{"compound": "AgAuBi2O4", "space_group": "C2/m", "method": "DFT (PBEsol)", "formation enthalpy [eV/atom]": -0.75}
{"compound": "Cs3RbAu2P2", "space_group": "Pm", "method": "HSE06 hybrid DFT", "remark": "doubtful", "effective mass of electrons [m0]": 0.43}
{"compound": "TiSnO3", "space_group": "P21/m", "method": "r2SCAN meta-GGA", "D_calc [g cm⁻³]": 4.925, "average nearest-neighbor distance ⟨dNN⟩ [Å]": 1.893, "lattice parameter a [Å]": 6.230, "cell length b [Å]": 3.680, "cell parameter along the c axis [Å]": 6.764, "lattice parameter β (conventional cell) [deg]": 111.1}
{"compound": "CuIr2Y3", "space_group": "P4/mmm", "method": "MACE-MPA-0 (machine-learned potential)", "isotropic shear modulus μ (Hill approximation) [GPa]": 34.72, "polycrystalline Young's modulus (Hill) [GPa]": 93.46, "elastic stiffness coefficient c11 [GPa]": 137.6, "elastic stiffness coefficient c12 [GPa]": 89.25, "elastic stiffness coefficient c13 [GPa]": 81.64, "elastic stiffness coefficient c33 [GPa]": 130.4}
{"compound": "AlB2P2As", "space_group": "Imm2", "method": "DFT (PBEsol)", "B0 [GPa]": 122}
{"compound": "SnHgCu2S2Te2", "space_group": "Fmm2", "method": "PET-MAD-S 1.6 (machine-learned potential)", "remark": "without LO-TO splitting", "ω_max(Γ) [cm⁻¹]": 282}
{"compound": "TlLi2AsBr6", "space_group": "R-3", "method": "GAM", "frequency of the lowest Γ-point optical mode (negative values denote imaginary frequencies) [cm⁻¹]": 11.41}
{"compound": "CdPt2Sc", "space_group": "I-4m2", "system": "in the ScPt2In lattice", "method": "AM05", "density of states N(E) averaged over approximately EF ± 0.2 eV [states/eV per atom]": 0.381, "mean Fermi velocity ⟨vF⟩ [10⁵ m/s]": 5.475}
{"compound": "double perovskite NbLa2LiO6", "system": "-0.5% equibiaxial strain in (001)", "method": "HISS", "computed band-gap energy [eV]": 5.89}
{"compound": "Si5CGe4", "space_group": "I-4m2", "system": "under 12 GPa", "method": "MACE-MPA-0 (machine-learned potential)", "remark": "without LO-TO splitting", "ω_max(Γ) [cm⁻¹]": 564}
{"compound": "Ba2MnCo3Sb4", "space_group": "C222", "method": "SCAN+rVV10", "remark": "doubtful: it includes the strain energy of another functional's geometry", "formation enthalpy [eV/atom]": -0.41}
{"compound": "HgCd3S2Te2", "space_group": "R3m", "method": "Stillinger-Weber (force field)", "isotropic shear modulus μ (Hill approximation) [GPa]": 23.58, "polycrystalline Young's modulus (Hill) [GPa]": 60.86, "elastic stiffness coefficient c11 [GPa]": 77.03, "elastic stiffness coefficient c12 [GPa]": 30.61, "elastic stiffness coefficient c13 [GPa]": 32.32, "elastic stiffness coefficient c33 [GPa]": 92.92}
{"compound": "LuLiRb2F6", "space_group": "Fm-3m", "method": "HSE06 hybrid DFT", "computed lowest direct bandgap [eV]": 9.065}
{"compound": "Pd2Zr3Hf", "space_group": "P4mm", "system": "under 2 GPa", "method": "HSE06 hybrid DFT", "remark": "without LO-TO splitting", "ω_max(Γ) [cm⁻¹]": 236}
{"compound": "cubic ZrMnF6", "system": "(001) biaxial strain, ε∥ = +1%, ε⊥ = 0", "method": "r²SCAN+rVV10", "net magnetic moment μ [μB per atom]": 0.62}
{"compound": "CsCP", "space_group": "R3m", "method": "DFT (PBEsol)", "formation enthalpy [eV/atom]": 0.60}
{"compound": "YbCs2Cl4", "space_group": "I4/mmm", "system": "-0.75% equibiaxial strain in (001)", "method": "DFT (PBEsol)", "cell parameter along the c axis [Å]": 17.06, "D_calc [g cm⁻³]": 4.136, "average nearest-neighbor distance ⟨dNN⟩ [Å]": 2.857, "out-of-plane strain normal to (001) [%]": 0.347}
{"compound": "CaSn2Se3", "space_group": "P-3m1", "method": "TPSS", "computed band-gap energy [eV]": 0.38}
{"compound": "Ag3LiNa2C6", "space_group": "R32", "method": "r²SCAN+D3(BJ)-ATM+SOC", "effective mass of electrons [m0]": 0.40}
{"compound": "CdAt2", "space_group": "R-3m", "method": "r²SCAN+SOC", "computed lowest direct bandgap [eV]": 1.256}
{"compound": "BiNa2KBr6", "space_group": "R3", "system": "-0.8% equibiaxial strain in (0001)", "method": "HSE06 hybrid DFT", "lattice parameter a [Å]": 7.565, "cell parameter along the c axis [Å]": 20.85, "D_calc [g cm⁻³]": 3.729, "average nearest-neighbor distance ⟨dNN⟩ [Å]": 2.926, "shortest Bi–X distance (X in the first shell) [Å]": 2.845, "d_max from Bi to its first coordination shell [Å]": 2.910}
{"compound": "In2Si2O7", "space_group": "C2/m", "system": "under uniaxial strain of +2% in the [001] direction, other dimensions fixed", "method": "DD-PBE0", "remark": "doubtful: the step to a band edge, which was taken from another method's bands, may not hold here", "computed band-gap energy [eV]": 6.04}
{"compound": "B6Si", "space_group": "R-3m", "method": "PET-OMat-S (machine-learned potential)", "formation enthalpy [eV/atom]": 0.04, "lab value": "B6Si (phase not stated): formation enthalpy -122 kJ/mol"}
{"compound": "Al2CuAg", "space_group": "Pmm2", "system": "in the AgCuZn2 lattice", "method": "BEEF-vdW", "density of states N(E) averaged over approximately EF ± 0.2 eV [states/eV per atom]": 0.258, "mean Fermi velocity ⟨vF⟩ [10⁵ m/s]": 7.495}
{"compound": "LiC2N2Br", "space_group": "C2/m", "method": "r2SCAN meta-GGA", "formation enthalpy [eV/atom]": 0.06}
{"compound": "LiScC", "space_group": "F-43m", "method": "PET-OMat-S (machine-learned potential)", "frequency of the lowest Γ-point optical mode (negative values denote imaginary frequencies) [cm⁻¹]": 438.9}
{"compound": "Ga5PAsSb3", "space_group": "Imm2", "method": "HSE06 hybrid DFT", "computed band-gap energy [eV]": 0.91}
{"compound": "In3HfLi2", "space_group": "P4/mmm", "method": "optB86b-vdW", "density of states N(E) averaged over approximately EF ± 0.4 eV [states/eV per atom]": 0.408}
{"compound": "BaPbWO6", "space_group": "P312", "system": "at 2 GPa", "method": "HSE06 hybrid DFT", "computed band-gap energy [eV]": 2.67}
{"compound": "IrNbTi2", "space_group": "P42/mmc", "method": "SevenNet-l3i5 (machine-learned potential)", "elastic stiffness coefficient c44 [GPa]": 34.80, "Poisson's ratio νH in the Hill approximation": 0.415, "vL (polycrystal) [km s⁻¹]": 4.949, "polycrystalline transverse sound velocity [km s⁻¹]": 1.890, "θD^el [K]": 251.3}
{"compound": "Be2Si2P3Sb", "space_group": "C2", "method": "HSE06 hybrid DFT", "highest Γ-point phonon frequency of the simulation cell [cm⁻¹]": 589.8}
{"compound": "ScAg2NaCl6", "space_group": "R-3", "system": "uniaxial strain ∥ [1-100]: +1%", "method": "r2SCAN meta-GGA", "cell volume per atom [Å3/atom]": 24.0}